First-principles data

## Th2SiGeO8 (I-4m2), B substituting for Ge, 1 in 4
r²SCAN results
cell length a: 7.178 Å
c-axis lattice parameter: 6.366 Å
average distance from the impurity site to the 4 nearest atoms: 1.489 Å
relative change in volume per atom: -1.993 %

## Li2ZrTeO6 (R3), vanadium substitutional on Te, 1 out of 4
GGA-PBE results
cell length a: 5.208 Å
c-axis lattice parameter: 14.01 Å
average distance from the impurity site to the 6 nearest atoms: 1.917 Å
relative change in volume per atom: -0.701 %

## Hf2TaNbN4 (P3m1), W substituting for Ta, 1 in 4
GGA-PBE results
cell length a: 3.048 Å
c-axis lattice parameter: 11.08 Å
average distance from the impurity site to the 6 nearest atoms: 2.202 Å
relative change in volume per atom: -0.362 %

## stishovite (silica), N_O, -3.6% (001) epitaxial strain, dopant fraction 1/16
GGA-PBE results
cell length a: 4.081 Å
c-axis lattice parameter: 2.762 Å
average distance from the impurity site to the 3 nearest atoms: 1.790 Å
relative change in volume per atom: 0.482 %

## Si3C (P-1), B_C, 1 out of 8
r²SCAN results
cell length a: 3.397 Å
b lattice parameter: 6.104 Å
c-axis lattice parameter: 6.138 Å
d_avg (doped site to nearest atom): 1.706 Å
relative change in volume per atom: 0.237 %

## Cd4Hg2SSe5 (P3m1), Bi_Se (site 2 of 5), 1 out of 15
GGA-PBE results
cell length a: 4.377 Å
c-axis lattice parameter: 21.72 Å
average distance from the impurity site to the 4 nearest atoms: 2.888 Å
relative change in volume per atom: 1.590 %

## SnSi3 (Cm)
GGA-PBE results
cell length a: 7.053 Å
b lattice parameter: 4.073 Å
c-axis lattice parameter: 7.086 Å
crystal density: 3.510 g cm⁻³
average nearest-neighbor distance: 2.431 Å
mean nearest-neighbour (NN) distance of silicon for a coordination number of 4: 2.478 Å

## ferroelectric lithium niobate (R3c), Cd_Li, 1 out of 8
GGA-PBE results
cell length a: 5.260 Å
c-axis lattice parameter: 13.99 Å
average distance from the impurity site to the 6 nearest atoms: 2.354 Å
relative change in volume per atom: 2.798 %